{"compound": "α-Ga2O3", "space_group": "R-3c", "system": "Fe on Ga's site, charge +2, 3 unpaired electrons, no free-carrier scattering, 1e20 defects/cm³", "method": "HSE06 (partly with r2SCAN force constants) + T-matrix and Boltzmann transport", "remark": "the same calculation in r2SCAN missed its lab check on dopants that give free carriers; the defect's scattering is probably a little low; leaves out scattering by the defect's spin or reorientation", "average rate of phonon scattering by defects at 1.5 THz [ns⁻¹]": 1.9, "average rate of phonon scattering by defects at 2 THz [ns⁻¹]": 7.7, "average rate of phonon scattering by defects at 3 THz [ns⁻¹]": 83, "average rate of phonon scattering by defects at 4 THz [ns⁻¹]": 74, "average rate of phonon scattering by defects at 6 THz [ns⁻¹]": 86, "average rate of phonon scattering by defects at 8 THz [ns⁻¹]": 110}